Computed values

Compound	Case	Theory	Remark	Isotropic ⁶¹Ni hyperfine coupling a [MHz]
cubic diamond (carbon)	substitutional Ni impurity, charge -2, spin 1, about C3v symmetry, nucleus: Ni with 4 C at 1.77 to 1.78 Å, part of the defect and with the most spin	DD-PBE0 on HSE06 geometries	transition-metal guests' couplings missed their lab check; much of the isotropic part may be the PAW potential's error; the orbital term is left out, and may be large	23.5
diamond cubic silicon	substitutional B impurity complexed with interstitial Ni, charge 0, spin 1/2, about Cs symmetry, nucleus: Ni with 1 B at 2.10 Å and 7 Si at 2.44 to 2.77 Å, part of the defect and with the most spin	DD-PBE0 on HSE06 geometries	transition-metal guests' couplings missed their lab check; another electronic state than HSE06's; much of the isotropic part may be the PAW potential's error; the orbital term is left out, and may be large	14.5